Calculated properties

We ran r2SCAN+rVV10 on orthorhombic Cs₂Se₃ [Cmc2₁] and found that its ρ_calc is 4.49 g/cm^3, its energy relative to competing phases is -35 meV per atom and its E_coh per atom is 2.94 eV/atom.
When rhombohedral BaCo₂As₂O₈ [R-3] is calculated with r2SCAN+U, the ρ_calc is 5.19 g/cm^3 and the energy relative to competing phases is -28 meV per atom.
When orthorhombic Pb₂Rh₃Sb [Cmcm] is calculated with DFT-r2SCAN, the ρ_calc is 11.63 g/cm^3, the energy relative to competing phases is 3 meV per atom, the E_coh per atom is 4.38 eV/atom and the N(E_F) is 0.46 per eV per atom.
When 2H-CuYO₂ is calculated with DFT-r2SCAN, the ρ_calc is 5.00 g/cm^3, the energy relative to competing phases is 20 meV per atom and the E_coh per atom is 6.02 eV/atom.
When orthorhombic In₃CuCa [Pnma] is calculated with r2SCAN+rVV10, the ρ_calc is 6.58 g/cm^3, the energy relative to competing phases is 42 meV per atom, the E_coh per atom is 3.20 eV/atom and the N(E_F) is 0.30 per eV per atom.
When rhombohedral Sc₄SbTe₃ [R-3m] is calculated with r2SCAN+rVV10, the ρ_calc is 5.64 g/cm^3, the energy relative to competing phases is 58 meV per atom, the E_coh per atom is 4.66 eV/atom and the N(E_F) is 0.60 per eV per atom.
When monoclinic Pd₂CaNaSi [C2] is calculated with DFT (LDA), the ρ_calc is 5.18 g/cm^3, the energy relative to competing phases is 103 meV per atom and the N(E_F) is 0.34 per eV per atom.
When triclinic Nb₃₁Mg₁₆SbO₉₆ [P1] is calculated with DFT-r2SCAN, the ρ_calc is 5.01 g/cm^3, the energy relative to competing phases is 3 meV per atom and the E_coh per atom is 6.44 eV/atom.
When ZrSi53 [F-43m] is calculated with DFT-HSE06, the ρ_calc is 2.38 g/cm^3 and the energy relative to competing phases is 87 meV per atom.
When Ni3Sb2Te2 [Cm] is calculated with DFT-r2SCAN, the ρ_calc is 8.08 g/cm^3, the energy relative to competing phases is 59 meV per atom, the E_coh per atom is 3.56 eV/atom and the N(E_F) is 0.47 per eV per atom.
We ran DFT-r2SCAN on monoclinic PtHg₃Ag₈Ge₄Te₈S₈ [C2] and found that its ρ_calc is 6.28 g/cm^3, its energy relative to competing phases is 97 meV per atom, its E_coh per atom is 2.90 eV/atom and its N(E_F) is 0.07 per eV per atom.
We ran r2SCAN+rVV10 on monoclinic Sn₂Hg₃Ag₄Se₉ [Cm] and found that its ρ_calc is 6.55 g/cm^3, its energy relative to competing phases is 29 meV per atom and its E_coh per atom is 2.81 eV/atom.
We ran r2SCAN+U on Bi16MgNi7O48 [C2/m] and found that its ρ_calc is 8.31 g/cm^3, its energy relative to competing phases is 12 meV per atom and its N(E_F) is 0.02 per eV per atom.
When triclinic Al₈In₈Ag₁₆PoSe₃₁ [P1] is calculated with HSEsol, the ρ_calc is 5.56 g/cm^3 and the energy relative to competing phases is 6 meV per atom.
We ran DFT-r2SCAN on rhombohedral TiK₂Te₃O₁₂ [R-3m] and found that its ρ_calc is 4.51 g/cm^3 and its E_coh per atom is 4.31 eV/atom.
We ran DFT-r2SCAN on Pd3HgPbSe2 [R-3m] and found that its ρ_calc is 10.06 g/cm^3, its energy relative to competing phases is 3 meV per atom, its E_coh per atom is 3.34 eV/atom and its N(E_F) is 0.29 per eV per atom.